First-principles data

Q: What does HSE06 give for Ca on Al's site next to Ti on Al's site in wurtzite AlN [P63mc] (charge -1, spin 1/2, about Cs symmetry, nucleus: Al with 4 N at 1.83 to 1.90 Å, 3.1 Å from the atom with the most spin, mean of 2 alike)?
A: The quadrupole coupling eQVzz/h of ²⁷Al is -4.50 MHz, the field-gradient asymmetry η is 0.82, the net spin on the atom (in its Voronoi cell) is 0.004 electrons, the net s spin on the atom (in its PAW sphere) is 0.002 electrons, the net p spin on the atom (in its PAW sphere) is 0.001 electrons and the net d spin on the atom (in its PAW sphere) is 0.001 electrons.